Computed values

Within rVV10, monoclinic Ti2SnS4Te2 (Cm) is found to have a bulk modulus B0 of 30 GPa. hexagonal Y2Fe3Si (P63/mmc) was studied in DFT-PBEsol, where its bulk modulus B0 equals 128 GPa. Within rev-vdW-DF2, monoclinic ordered Al0.25In0.75Se (Cm) is found to have a bulk modulus B0 of 26 GPa. Within DFT-PBEsol, monoclinic Ti2Pt6Cu3Ag (Cm) is found to have a bulk modulus B0 of 223 GPa. Within PET-OMAD-S (machine-learned potential), trigonal GaB3N3P (P3m1) is found to have a bulk modulus B0 of 232 GPa. Cu3AlGa2Te6 (P31m) was studied in PET-OMat-S (machine-learned potential), where its bulk modulus B0 equals 45 GPa. monoclinic Cd3S2O (Cc) was studied in MACE-MPA-0 (machine-learned potential), where its bulk modulus B0 equals 62 GPa. Within DFT-r2SCAN, cubic Ti4CoIr3As4 (P-43m) is found to have a bulk modulus B0 of 182 GPa.